Calculations on Be₂Cd₃SSe₄ in I4̄m2, no. 119 with PET-MAD-S 1.6 (machine-learned potential) yield an atomic volume of 23 Å³ per atom.